- BaSrZrSnO6 (space group I4/mmm): rigid-ion Morse (force field) (remark: doubtful: the cell and its end members may not have kept one structure) energy of mixing from Ba2ZrSnO6 and Sr2ZrSnO6 in the P4/mmm structure 1.242 meV/atom